Computed values

According to r²SCAN+rVV10, ZrI3 [Pmmn, orthorhombic] has a bulk modulus of 14 GPa.
According to r2SCAN, YFe3IrAs12 [R-3, rhombohedral] has a bulk modulus of 133 GPa.
According to r2SCAN, NaCa3Bi2N4 [Pmmm, orthorhombic] has a bulk modulus of 35 GPa.
According to r²SCAN+rVV10, AgMg2InTe4 [I-42m, tetragonal] has a bulk modulus of 41 GPa.
According to r2SCAN, MnGe3O8 [Cmmm, orthorhombic] has a bulk modulus of 253 GPa.
At the PBEsol level, Fe4GeSi3 [Im-3m, cubic] shows a bulk modulus of 241 GPa.
According to r²SCAN+rVV10, BPH4 [P31, trigonal] has a bulk modulus of 8 GPa.
According to r2SCAN, Al15Si3P11 [Pmm2, orthorhombic] has a bulk modulus of 85 GPa.
At the r²SCAN+rVV10 level, Be2PH [P21/c, monoclinic] shows a bulk modulus of 83 GPa.
According to r2SCAN, LuMgHf2N4 [Imma, orthorhombic] has a bulk modulus of 218 GPa.
According to r²SCAN+rVV10, Sc2HfSe6 [P-31m, trigonal] has a bulk modulus of 36 GPa.
According to r2SCAN, Zr5Mo [C2/m] has a bulk modulus of 103 GPa.